ZnF2(110), top Zn atom (originally bonded to 5 F) carrying 1 CF3COO (the surface has 1 F fewer), 1.65 nm² cell by r²SCAN+rVV10 => QTAIM charge of the Zn atom 1.51 e, total Bader charge of the ligands -0.72 e, distance the Zn atom is displaced outwards 0.15 Å, minimum bond length of the Zn atom to the surface 2.04 Å, CN of Zn to the surface (remaining bonds, excluding ligands) 5